Calculated properties

When holes in CdGaSbS (No. 160) is calculated with r²SCAN with spin–orbit coupling (remark: The undoped crystal's own electrons and holes change the coefficient by 10 μV/K or more up to 10¹⁸ per cm³ at 600 K and up to 10¹⁹ at 900 K, and the second set's often at heavier doping and lower temperature too. Those values hang on the gap, and on giving electrons and holes the same relaxation time. r2SCAN usually makes a gap too narrow. HSE06 gives these bands a gap of 0.68 eV), the Seebeck coefficient S at T = 900 K and doping concentration 1e+18 cm⁻³ is 55 μV/K, the Seebeck coefficient S at T = 900 K and doping concentration 1e+19 cm⁻³ is 290 μV/K and the Seebeck coefficient S at T = 900 K and doping concentration 1e+20 cm⁻³ is 158 μV/K.

We ran r2SCAN on μ-Nb₆Co₇ (No. 166) and found that its Nb root mean square displacement (1D RMSD) at 0 K is 0.036 Å and its Co root mean square displacement (1D RMSD) at 0 K is 0.039 Å.